Calculated properties

Task: estimate the GGA-PBEsol result for orthorhombic WMoGeSi₃ (space group Amm2, #38) (remark: doubtful: it includes the strain energy of another functional's geometry).
Answer: heat of formation -0.40 eV atom⁻¹

Q: What does r²SCAN give for monoclinic Pd₃BiSbSe₂ (space group C2/m, #12) (remark: doubtful: it includes the strain energy of another functional's geometry)?
A: The heat of formation is -0.39 eV atom⁻¹.

Task: estimate the r²SCAN result for NbSiC2 (space group P63mc).
Answer: heat of formation 0.03 eV atom⁻¹

Task: estimate the PET-MAD-S 1.6 (machine-learned potential) result for Cd2HgS2Se (space group Cm).
Answer: heat of formation -0.61 eV atom⁻¹

Task: estimate the DFT-LDA result for hexagonal HfZr₃Nb₄N₈ (space group P6̄m2, #187) (remark: doubtful: it includes the strain energy of another functional's geometry).
Answer: heat of formation -1.78 eV atom⁻¹

Q: What does PET-OMat-S (machine-learned potential) give for orthorhombic Ta₂NbSi₆ (space group C222, #21)?
A: The heat of formation is -0.49 eV atom⁻¹.

Q: What does r²SCAN give for InGa3As3Sb (space group Cm)?
A: The heat of formation is -0.37 eV atom⁻¹.

Task: estimate the GGA-PBEsol result for orthorhombic AgAlSeS (space group I2₁2₁2₁, #24).
Answer: heat of formation -0.66 eV atom⁻¹

Q: What does PET-MAD-S 1.6+D3(BJ) (machine-learned potential) give for tetragonal silver gallium telluride (AgGaTe₂) (space group I4̄2d, #122)?
A: The heat of formation is -0.32 eV atom⁻¹.
When it is measured, the formation enthalpy is -140.2 kJ/mol.

Q: What does PET-OMat-S+D3(BJ) (machine-learned potential) give for an isolated sheet of rhombohedral ScSbSe₂Te (space group R3m, #160) (1-layer slab)?
A: The heat of formation is -0.77 eV atom⁻¹.

Q: What does PET-OMAD-S (machine-learned potential) give for orthorhombic SnSi₄Ge₅ (space group Imm2, #44)?
A: The heat of formation is 0.04 eV atom⁻¹.

Task: estimate the revPBE+D3(BJ) result for CaCd3Si (space group P4/nmm) (remark: doubtful: it includes the strain energy of another functional's geometry).
Answer: heat of formation -0.10 eV atom⁻¹

Task: estimate the r2SCAN+rVV10 result for monoclinic PdCo₂IrSi₈ (space group P2/m, #10) (remark: doubtful: it includes the strain energy of another functional's geometry).
Answer: heat of formation -0.39 eV atom⁻¹

Task: estimate the MACE-MPA-0 (machine-learned potential) result for trigonal EuCd₂As₂ (space group P3̄m1, #164).
Answer: heat of formation -0.64 eV atom⁻¹

Task: estimate the BLYP result for monoclinic TaNb₃N₄ (space group C2, #5) (remark: doubtful: it includes the strain energy of another functional's geometry).
Answer: heat of formation -1.02 eV atom⁻¹

Q: What does PET-OMat-S (machine-learned potential) give for monoclinic Zr₂IrPdNi₄Si₈ (space group Pm, #6)?
A: The heat of formation is -0.50 eV atom⁻¹.